Computed values

Compound & Symmetry & Functional & Minimum optical phonon frequency ω_min at the Γ point (imaginary modes negative) [cm^-1] \\
\hline
AlB2PAs2 & Imm2 & DFT (PBEsol) & 141.1 \\
Nb2VWC3 & R3m & DFT (PBEsol) & 99.47 \\
ordered Rb0.5K0.5Au & Amm2 & DFT (PBEsol) & 48.90 \\
CaCuBi intermetallic & P4/nmm & DFT (PBEsol) & 26.13 \\